| Formula | Symmetry | Theory | Result |
|---|---|---|---|
| Na5Re3O12 | R-3 | r2SCAN meta-GGA | formation energy per atom -1.8 eV/atom |
| AgCuFe₂Te₄ | Pm | HSE06 hybrid DFT | computed energy gap 0.9 eV |
| K2NiO2 | I4/mmm | r2SCAN+rVV10 | crystal density 2.92 g cm⁻³; energy relative to the most stable decomposition products -18 meV atom⁻¹; crystal binding energy relative to isolated atoms 3.84 eV/atom |
| Ba₂LaFe₃O₉ | P3̄m1 | r2SCAN meta-GGA | largest local moment 3.60 μ_B; magnetisation μ_0M 0.00 T; min(E_non-FM) − E_FM -61 meV per magnetic atom |